Simulation summary

r2SCAN+D3(BJ) gives C2N2O6Se2 (space group C2/c, #15) (constrained to the C2N2O6S2 lattice) an electron band mass of 0.85 mₑ. r2SCAN+D3(BJ)-ATM predicts that C4H9NO4Se (space group Pc, #7) (under 3 GPa pressure) has an electron band mass of 2.00 mₑ. r2SCAN+D3(BJ) gives C8H6I4 (space group P-1, #2) (remark: doubtful) an electron band mass of 5.11 mₑ. r2SCAN gives Al4BAs3Sb2 (space group Cm) an electron band mass of 0.29 mₑ. HSE06 predicts that Al3GaSe6 (space group Cm) (+3% biaxial strain in the (001) plane) (remark: doubtful) has an electron band mass of 0.28 mₑ. r2SCAN+rVV10 predicts that Sn2HfS5Se (space group Cm, #8) (under 1.5 GPa pressure) has an electron band mass of 0.87 mₑ. r2SCAN gives AlCdCuSe3 (space group Cm, #8) (constrained to the CuCdAlS3 lattice) an electron band mass of 0.16 mₑ. HSE06 gives CuAgK2Te2 (space group P-6m2, #187) an electron band mass of 0.14 mₑ. HLE17 gives C10H14O4Pt (space group P-1, #2) (under 4 GPa pressure) (remark: doubtful) an electron band mass of 3.41 mₑ. r2SCAN predicts that Sr2CN2F2 (space group P-3m1, #164) has an electron band mass of 0.61 mₑ. rev-vdW-DF2 predicts that HfZr2S3Se3 (space group Cm) (+1.6% biaxial strain in the (001) plane, other dimensions held) (remark: doubtful) has an electron band mass of 0.64 mₑ. r2SCAN predicts that WY2O6 (space group C2/m, #12) (remark: doubtful) has an electron band mass of 1.41 mₑ. r2SCAN gives Ga2Sc2Y3N7 (space group I4/mmm, #139) an electron band mass of 0.25 mₑ. PBEsol predicts that Mg3Zn3S5Se (space group P1) (+2.4% uniaxial strain along [100], other dimensions held) has an electron band mass of 0.19 mₑ. TASK gives ZnSiPAs (space group Cc) an electron band mass of 0.35 mₑ. r2SCAN+D3(BJ) gives CH4N2Se (space group P21212, #18) (under 3 GPa pressure) an electron band mass of 1.13 mₑ. r2SCAN predicts that C6H7NSe3 (space group P21/m) has an electron band mass of 1.77 mₑ. PBEsol gives Li2RbCsSiO4 (space group P-1, #2) an electron band mass of 0.44 mₑ. r2SCAN predicts that Li2ZnGeO4 (space group I-42m) has an electron band mass of 0.39 mₑ. r2SCAN+D3(BJ) predicts that C5FeO5 (space group C2/c, #15) (under 2 GPa pressure) (remark: doubtful: two programs disagree under rVV10) has an electron band mass of 3.52 mₑ. LDA gives TiSHCl (space group R3m, #160) (under biaxial strain of +0.8% in the (0001) plane) an electron band mass of 1.27 mₑ. r2SCAN gives ZrAlAgSe4 (space group I-4, #82) an electron band mass of 0.83 mₑ. r2SCAN+D3(BJ) gives C11H8BrN3O (space group P-1) (at 1 GPa) (remark: doubtful) an electron band mass of 2.68 mₑ. HLE17 gives CdAs2 (space group I4122, #98) (+1.6% biaxial strain parallel to (100), zero out-of-plane strain) an electron band mass of 0.11 mₑ. In experiments on unstrained CdAs2 (I4122), the electron mass is 0.2 m_e. LDA predicts that SnPbS2 (space group Amm2, #38) (under biaxial strain of -1% in the (001) plane) (remark: doubtful: the gap is so narrow that the bands may be inverted) has an electron band mass of 0.20 mₑ. MS2 predicts that HgPbCs2Cl6 (space group Fm-3m, #225) (-1.2% uniaxial strain parallel to [111]) (remark: doubtful) has an electron band mass of 0.29 mₑ. GLLB-SC predicts that Rb2InGaAs2O (space group Cm) has an electron band mass of 0.32 mₑ. TM predicts that Hg2MgSe3 (space group Cc, #9) has an electron band mass of 0.06 mₑ. GAM gives δ-GaSe an electron band mass of 0.13 mₑ. Measurements on GaSe (hexagonal, P63/mmc) find an electron mass of 0.5 m_e (in the basal plane). rVV10 gives C12H12N2Te2 (space group P-1, #2) (+2.4% uniaxial strain parallel to [001]) an electron band mass of 0.88 mₑ. r2SCAN gives ordered Zn0.875Hg0.125Se0.875Te0.125 (space group P3m1, #156) an electron band mass of 0.11 mₑ. rVV10 predicts that C6H2Br2N2O (space group P212121, #19) (under 1 GPa pressure) has an electron band mass of 3.73 mₑ.